DFT results

Q: What does hybrid DFT (HSE06) give for InAlSiS4 [I222]?
A: The computed least direct gap is 3.55 eV.